Calculated properties

DFT (LDA) predicts that lithium hydride (LiH) (space group R3m, rhombohedral) (under biaxial strain of -4.5% in the (0001) plane, other dimensions fixed) has an E(ε) − E(0) of 15.18 meV per atom and a mean biaxial stress (tension positive) of -6.554 GPa.